Computed values

formula & symmetry & case & method & remark & result \\
\hline
PH$_{3}$ on α-cristobalite SiO$_{2}$(101) with 2.4 trimethylsiloxy and 2.4 OH groups per nm² & - & not dissociated, surface concentration 0.61E14 cm-2 & r2SCAN+rVV10 & not checked against measurements; one of several forms of this termination & adsorption energy (negative if bound) -0.34 eV \\
IGZO & P2/m, monoclinic & point defect Zn$_{\mathrm{In}}$, cation-ordered model, 6-fold O-coordinated In site, mean neighbour distance 2.19 Å, spin moment 2 μB at charge +1 and 1 μB at charge 0 & HISS & - & mass-weighted displacement ΔQ between the charge states (+1/0) 10.46 amu^½ Å; largest displacement of an atom between the charge states (+1/0) 1.09 Å \\